Calculated properties

## MgTi2O4 [Fd-3m]
DFT-PBEsol results
density of electronic states g(E) within roughly 0.4 eV on either side of the Fermi level: 0.573 states/eV per atom

## BaSrBi10 [C2/m]
vdW-DF-cx results
density of electronic states g(E) within roughly 0.4 eV on either side of the Fermi level: 0.521 states/eV per atom

## CSi3 [P3m1]
GAM results
density of electronic states g(E) within roughly 0.4 eV on either side of the Fermi level: 0.138 states/eV per atom

## Sr2BiH2 [I4/mmm]
DFT (r2SCAN) results
density of electronic states g(E) within roughly 0.4 eV on either side of the Fermi level: 0.152 states/eV per atom

## PtSeTe [P2_1/m]
r2SCAN+rVV10 results
density of electronic states g(E) within roughly 0.4 eV on either side of the Fermi level: 0.308 states/eV per atom

## NiMgS2 [P-4m2]
rVV10 results
density of electronic states g(E) within roughly 0.4 eV on either side of the Fermi level: 0.592 states/eV per atom
maximum phonon frequency at Γ (simulation cell): 447.5 cm⁻¹

## ScGa2 [P21/m]
hybrid DFT (HSE06) results
density of electronic states g(E) within roughly 0.4 eV on either side of the Fermi level: 0.438 states/eV per atom

## AgNbWAl9 [Fmm2]
SG4 results
density of electronic states g(E) within roughly 0.4 eV on either side of the Fermi level: 0.352 states/eV per atom

## VTaNbC3 [P4mm]
DFT (LDA) results
density of electronic states g(E) within roughly 0.4 eV on either side of the Fermi level: 0.442 states/eV per atom

## Sc4NbV3Si4 [I-42m]
DFT (r2SCAN) results
density of electronic states g(E) within roughly 0.4 eV on either side of the Fermi level: 0.609 states/eV per atom
electron spin polarization in an energy window around EF: 9.00 %
maximum local spin moment: 0.419 μ_B

## HfZrV10 [C2/m], biaxially strained by +0.8% in the (001) plane
DFT-PBEsol results
density of electronic states g(E) within roughly 0.4 eV on either side of the Fermi level: 1.614 states/eV per atom
strain energy per atom: 0.554 meV atom⁻¹
mean in-plane normal stress in the tension-positive convention: 0.969 GPa

## Co3Ge [Pm-3m]
BLYP results
density of electronic states g(E) within roughly 0.4 eV on either side of the Fermi level: 1.612 states/eV per atom
electron spin polarization in an energy window around EF: -65.64 %
maximum local spin moment: 1.071 μ_B

## La6SbAs3Se2 [C2], fixed Y6SbAs3Se2 cell
DFT (r2SCAN) results
density of electronic states g(E) within roughly 0.4 eV on either side of the Fermi level: 0.292 states/eV per atom

## Ag3Ga3S3Te2Se [P31m], fixed In3Ga3S3Te2Se cell
r2SCAN+D3(BJ) results
density of electronic states g(E) within roughly 0.4 eV on either side of the Fermi level: 0.463 states/eV per atom

## Ag2B [Pnnm], fixed Pd2B cell
r2SCAN+SOC results
density of electronic states g(E) within roughly 0.4 eV on either side of the Fermi level: 0.454 states/eV per atom

## CoNiAl4 [P4/mmm]
DFT (r2SCAN) results
density of electronic states g(E) within roughly 0.4 eV on either side of the Fermi level: 0.533 states/eV per atom
maximum phonon frequency at Γ (simulation cell): 332.1 cm⁻¹

## CoGe [Pnma], fixed CoSi cell
DFT (LDA) results
density of electronic states g(E) within roughly 0.4 eV on either side of the Fermi level: 0.582 states/eV per atom
maximum local spin moment: 0.000 μ_B

## Hf3TaSe6Te2 [P2/m]
DFT (LDA) results
density of electronic states g(E) within roughly 0.4 eV on either side of the Fermi level: 0.312 states/eV per atom

## MgInZr8Cu2 [I4/mmm]
HISS results
density of electronic states g(E) within roughly 0.4 eV on either side of the Fermi level: 0.562 states/eV per atom
maximum phonon frequency at Γ (simulation cell): 269.5 cm⁻¹

## HfTaV2Ge2 [P4mm]
SCAN+rVV10 results
density of electronic states g(E) within roughly 0.4 eV on either side of the Fermi level: 0.423 states/eV per atom

## Au3Cu2 [C2/m]
rev-vdW-DF2 results
density of electronic states g(E) within roughly 0.4 eV on either side of the Fermi level: 0.298 states/eV per atom

## MnCo3B2 [Fmm2]
DFT-PBEsol results
density of electronic states g(E) within roughly 0.4 eV on either side of the Fermi level: 0.874 states/eV per atom
electron spin polarization in an energy window around EF: -21.37 %
shear modulus (VRH average): 130.3 GPa
aggregate Young's modulus Y (VRH): 335.8 GPa
maximum phonon frequency at Γ (simulation cell): 583.9 cm⁻¹
maximum local spin moment: 2.134 μ_B

## Ca2O2Br3 [C2/m]
DFT-PBEsol results
density of electronic states g(E) within roughly 0.4 eV on either side of the Fermi level: 0.445 states/eV per atom
shear modulus (VRH average): 7.13 GPa
aggregate Young's modulus Y (VRH): 18.52 GPa
maximum phonon frequency at Γ (simulation cell): 1113 cm⁻¹
Hill-averaged Poisson ratio: 0.298
polycrystalline longitudinal sound velocity: 2.707 km s⁻¹

## W3TaSi8 [P4/mmm]
hybrid DFT (HSE06) results
density of electronic states g(E) within roughly 0.4 eV on either side of the Fermi level: 0.144 states/eV per atom